| formula | space group | system | functional | proportion of heat-carrying phonon scattering due to four-phonon interactions in an r2SCAN BTE calculation at 200 K [%] | phonon MFP at 50% of cumulative κL at 200 K from the Boltzmann transport equation with r2SCAN [nm] |
|---|---|---|---|---|---|
| CsMoBr4 | P21/c | temperature: 200 | r2SCAN | 16.4 | 5.1 |